When an ordered monolayer of the carboxylic acid C13H23F3O2 (R-COOH → RCOO* + ½ H2, R = 12,12,12-trifluorododecyl) on bare Ru(0001) (3.17 molecules per nm², 1 per cell) is calculated with BEEF-vdW on rev-vdW-DF2 geometries (remark: this kind of calculation missed its lab check; such changes were mostly too negative), the WF shift vs. uncoated substrate is -0.05 eV.

When an ordered monolayer of the carboxylic acid C7HF5O2 (R-COOH → RCOO* + ½ H2, R = pentafluorophenyl) on clean Cu(111) (3.64 molecules per nm², 2 per cell) is calculated with r2SCAN+rVV10 on rev-vdW-DF2 geometries (remark: this kind of calculation missed its lab check; such changes were mostly too negative), the WF shift vs. uncoated substrate is 0.16 eV.

We ran BEEF-vdW on rev-vdW-DF2 geometries on an ordered monolayer of the phosphonic acid C11H25O4P (R-PO(OH)2 → RPO3H* + H*, R = 11-hydroxyundecyl, H* on a surface anion) on bare (0001) surface of α-Al2O3 (2.56 molecules per nm², 1 per cell) (remark: this kind of calculation missed its lab check; such changes were mostly too negative; protons moved, so the layer isn't quite the equation's product; includes a rearrangement of the surface) and found that its work function change upon coating (vacuum level shift, no band bending) is -0.69 eV.

When an ordered monolayer of the thiol C4H10S (R-SH → RS* + ½ H2, R = butyl) on clean W(110) (4.04 molecules per nm², 2 per cell) is calculated with optB88-vdW on rev-vdW-DF2 geometries (remark: this kind of calculation missed its lab check; such changes were mostly too negative; noisy by about 0.05 eV), the WF shift vs. uncoated substrate is -2.13 eV.

We ran rev-vdW-DF2 on an ordered monolayer of the sulfonic acid C10H5F17O3S (R-SO3H → RSO3* + H*, R = 1H,1H,2H,2H-perfluorodecyl, H* on a surface anion) on unmodified Cu2O (111) surface (2.15 molecules per nm², 2 per cell) (remark: this kind of calculation missed its lab check; such changes were mostly too negative; a non-stoichiometric surface may be more stable; includes a rearrangement of the surface) and found that its work function change upon coating (vacuum level shift, no band bending) is -0.02 eV.

We ran BEEF-vdW on rev-vdW-DF2 geometries on an ordered monolayer of the thiol C18H38S (R-SH → RS* + H*, R = octadecyl, H* on a surface anion) on bare m-HfO2(001) surface (3.79 molecules per nm², 1 per cell) (remark: this kind of calculation missed its lab check; such changes were mostly too negative) and found that its work function change upon coating (vacuum level shift, no band bending) is -1.13 eV.

We ran rev-vdW-DF2 on an ordered monolayer of the carboxylic acid C19H38O2 (R-COOH → RCOO* + ½ H2, R = octadecyl) on clean Mo(110) (4.77 molecules per nm², 1 per cell) (remark: this kind of calculation missed its lab check; such changes were mostly too negative; a carboxylate has bent over, and binds through its carbon too) and found that its WF shift vs. uncoated substrate is -0.89 eV.

We ran r2SCAN+rVV10 on rev-vdW-DF2 geometries on an ordered monolayer of the alkyne C10H18 (R-C≡CH → RCC* + ½ H2, R = octyl) on unmodified TiN (100) surface (3.74 molecules per nm², 1 per cell) (remark: this kind of calculation missed its lab check; such changes were mostly too negative) and found that its WF shift vs. uncoated substrate is 0.87 eV.

When an ordered monolayer of the phosphonic acid C12H11O3P (R-PO(OH)2 → RPO3H* + H*, R = biphenyl-4-yl, H* on a surface anion) on bare anatase TiO2(101) (3.45 molecules per nm², 2 per cell) is calculated with BEEF-vdW on rev-vdW-DF2 geometries (remark: this kind of calculation missed its lab check; such changes were mostly too negative), the work function change upon coating (vacuum level shift, no band bending) is -1.54 eV.

When an ordered monolayer of the thiol C12H26S (R-SH → RS* + H*, R = dodecyl, H* on a surface anion) on bare m-WO3(001) surface (1.84 molecules per nm², 1 per cell) is calculated with BEEF-vdW on rev-vdW-DF2 geometries (remark: this kind of calculation missed its lab check; such changes were mostly too negative; protons moved, so the layer isn't quite the equation's product), the work function change upon coating (vacuum level shift, no band bending) is -1.18 eV.

When an ordered monolayer of the aminosilane C16H37NSi (O-H* + R-SiMe2(NMe2) → O-SiMe2R* + HNMe2, R = dodecyl) on α-quartz SiO2(0001) with a surface concentration of geminal silanols of 9.7 × 10¹⁴ cm⁻² (2.44 molecules per nm², 2 per cell) is calculated with BEEF-vdW on rev-vdW-DF2 geometries (remark: this kind of calculation missed its lab check; such changes were mostly too negative), the work function change upon coating (vacuum level shift, no band bending) is -0.97 eV.

When an ordered monolayer of the carboxylic acid C9H18O2 (R-COOH → RCOO* + ½ H2, R = octyl) on clean Au(111) (3.92 molecules per nm², 2 per cell) is calculated with rev-vdW-DF2 (remark: this kind of calculation missed its lab check; such changes were mostly too negative; without the herringbone reconstruction), the WF shift vs. uncoated substrate is -0.87 eV.